Simulation summary

Q: What does HSE06 give for SnGeS4 (#112) (remark: doubtful)?
A: The hole mass (harmonic mean over directions) is 0.587 m_e.

Q: What does PBEsol give for Co2Pt5Ni5 (#12)?
A: The density of states within about 0.4 eV of the Fermi level is 1.299 states/eV per atom, the spin polarisation near the Fermi level is -39.21 % and the largest spin moment on one atom is 1.897 μB.